Computed values

r2SCAN+rVV10//rev-vdW-DF2 run on AlH(CH3) adsorbed on Al/Ir-terminated IrAl(110) precovered with 7.8 CH3 per nm², 1.02 nm² cell (remark: the same calculation in rev-vdW-DF2 missed its lab check on clean surfaces; the surface itself rearranges; the layer rearranges into a higher form than its reference, and a lower one may exist) finished: formation energy from bulk Al and gaseous CH4 = -0.15 eV
rev-vdW-DF2 run on adsorbed COOH on Al/Ru-terminated RuAl(110) (remark: this method missed its lab check) finished: formation energy relative to H2O(g), CH4(g) and H2(g) = 0.96 eV
r2SCAN+rVV10//rev-vdW-DF2 run on HCO on Ru(0001) with 0.6 p-cymene nm⁻² preadsorbed, 1.59 nm² cell, cymene: p-cymene (remark: the same calculation in rev-vdW-DF2 missed its lab check on clean surfaces; an adsorbed state may be short-lived) finished: formation energy relative to CH4(g), H2O(g) and H2(g) = 1.29 eV
DFT-HSE06 run on O_i near the a-Al2O3/a-In3GaZn2O8 interface, distance to interface 1 = 1.3 Å, in a-Al2O3, CN(O) = 2 at q = +2, CN(Al) = 3 at q = -2, EF - E_VBM(a-In3GaZn2O8) = 0, μ referenced to O2 molecules (remark: one site in one model; includes a wider rearrangement of the stack; not converged with the cell's size; not checked against measurements) finished: E^f (q = 0) = 1.55 eV
DFT-HSE06 run on Ga_Si near the Si3N4/GaN polar-face interfaces, 1.7 Å into the amorphous Si3N4 from interface 1, the Ga face, (0001), of GaN against Si3N4, at a site bonded to 4 N, Fermi level at the VBM of GaN, against α-Ga and Si (remark: one site in one model; a hybrid's energy for a metal is a doubtful reference; not checked against measurements) finished: E^f (q = +1) = 3.35 eV, E^f (q = 0) = 3.73 eV, E^f (q = -1) = 4.55 eV
rev-vdW-DF2 run on NH2 adsorbed on Ir(211) precovered with hexafluoroacetylacetonate at 1.6 per nm², 1.82 nm² cell, hfac: hexafluoroacetylacetonate (remark: this method missed its lab check on clean surfaces) finished: formation energy relative to NH3(g) and H2(g) = -1.38 eV
DD-PBE0 run on single added water, H₂O or 2OH, in amorphous Ga–Zn–O (Ga:Zn = 5:1 at.), mean over sites at the edges of voids, EF at the conduction-band minimum, relative to water vapour (remark: a learned potential made the glass; not checked against measurements, and a related check on crystals missed; without dispersion) finished: formation energy, charge 0, as two hydroxyls = -0.34 eV, E_f for the molecularly incorporated configuration, charge 0 = -0.33 eV
DFT-r2SCAN run on interstitial hydrogen close to the interface of SiO2 with the (11-20) face of 4H-SiC, 1.5 Å into the 4H-SiC from interface 1, bonded to 1 C + 1 Si at charge +1, bonded to 2 Si at charge -1, Fermi level at the VBM of 4H-SiC, against H2 molecules (remark: one site in one model; not checked against measurements) finished: E^f (q = +1) = 0.48 eV, E^f (q = 0) = 2.15 eV, E^f (q = -1) = 3.65 eV
rev-vdW-DF2 run on Rh(cyclo[C(CHCH3)CHCHCHCH])(cod) adsorbed on Rh(211), cod: 1,5-cyclooctadiene (remark: this method missed its lab check; a bond is so stretched that an adsorbate may be little more than its pieces; an adsorbate's ring lies on the surface, and has nearly left its metal; some starts fell apart, so it may be short-lived) finished: formation energy referenced to solid Rh and gas-phase CH4 and H2 = 11.18 eV
r2SCAN+rVV10 run on a W vacancy near the interface of amorphous HfO2 on monolayer WS2, 3.1 Å into the monolayer WS2 from interface 2, at a site bonded to 6 S, Fermi level at the VBM of monolayer WS2, against bcc W (remark: one site in one model; not checked against measurements) finished: E^f (q = 0) = 6.85 eV
optB88-vdW//rev-vdW-DF2 run on atomic H adsorbed on Al-terminated θ-CuAl2(001) precovered with 3.8 (Cp) per nm², 1.83 nm² surface supercell (remark: the same calculation in rev-vdW-DF2 missed its lab check on clean surfaces; the surface itself rearranges; the search may have missed a lower arrangement of the layer) finished: E_form (ref. H2(g)) = -0.26 eV
optB88-vdW//rev-vdW-DF2 run on CH2OH* on PhEt-covered Mo(321) (1.2 PhEt nm⁻²), 1.67 nm² cell, PhEt: ethylbenzene (remark: the same calculation in rev-vdW-DF2 missed its lab check on clean surfaces) finished: formation energy relative to CH4(g), H2O(g) and H2(g) = 0.35 eV
DD-PBE0 run on Cl_O in amorphous In-Ga oxide (In:Ga = 1:5), at an O site with original Ga–O bond lengths of 1.83, 1.95 and 1.95 Å, EF at the CBM, referenced to ½Cl2 and ½O2 (remark: a learned potential made the glass; not checked against measurements; one site in one model; includes a lasting rearrangement of the glass) finished: defect formation energy E^f[X^q] for q = +1 = 2.48 eV
DFT-HSE06 run on H interstitial (H_i) near the interface, o-HfO2(100) on a-SiO2, 1.9 Å into the amorphous SiO2 from interface 1, bonded to 1 O at charge +1, bonded to 1 Si at charge -1, Fermi level at the VBM of orthorhombic HfO2, against H2 molecules (remark: one site in one model; the H stays a proton, with its electrons on the stack's own atoms; not checked against measurements) finished: E^f (q = 0) = 1.75 eV
r2SCAN+rVV10//rev-vdW-DF2 run on Rh(C2H4)2_ad on the RhAl(110) facet terminated by both Al and Rh and already bearing AlCl at a surface density of 5.9 nm⁻², 1.01 nm² surface supercell (remark: the same calculation in rev-vdW-DF2 missed its lab check on clean surfaces) finished: formation energy referenced to solid Rh and gas-phase CH4 and H2 = 3.10 eV, change in adsorption energy relative to the clean surface (positive = weaker binding) = -0.34 eV
optB88-vdW//rev-vdW-DF2 run on SiHI2 adsorbed on Si-terminated NiSi2(111) precovered with 15.6 Ni per nm², 1.15 nm² cell (remark: the same calculation in rev-vdW-DF2 missed its lab check on clean surfaces) finished: formation energy relative to HI(g), SiH4(g) and H2(g) = -3.75 eV, change in adsorption energy relative to the clean surface (positive = weaker binding) = -1.17 eV